Computed values

Formula; Symmetry; Functional; E_f [eV per atom]
Dy3Hg5Tl; P63/mcm; r2SCAN meta-GGA; -0.48
Ge2Te3; R-3; r2SCAN+rVV10; -0.05
Sr8Y3Cu8Nb4O29(BO3); P1; r2SCAN+U; -2.60
BaGa12O19; P63mc; HSE06 hybrid DFT; -2.03
Fe4Ni5; P4/mmm; r2SCAN meta-GGA; -0.11
CdBeO2; I-42d; r2SCAN+rVV10; -2.06
CaHf2N3; Pnma; r2SCAN meta-GGA; -1.78
Y2Si2O7; Fd-3m; r2SCAN meta-GGA; -3.35